When a surface Mo atom (bonded to 10 Mo, and to 2 C and O of the adsorbate; 0.1 Å above the adsorbate-free surface's top heavy atom) beside intact adsorbed 2,2,6,6-tetramethyl-3,5-heptanedione (enol) on bare Mo(110) (coverage 0.65 per nm²) is calculated with r2SCAN ΔSCF on r2SCAN+rVV10 geometries (remark: its lab check passed, but had no case like this), the EB(Mo 3d5/2) (EF = 0, calibrated to one experimental line) is 227.77 eV, the Mo 3d5/2 binding energy shift relative to the substrate peak is -0.13 eV, the initial-state term of ΔEB(Mo 3d5/2) relative to the substrate line is 0.00 eV and the final-state (screening) contribution to the Mo 3d5/2 binding energy shift from the substrate line is -0.13 eV.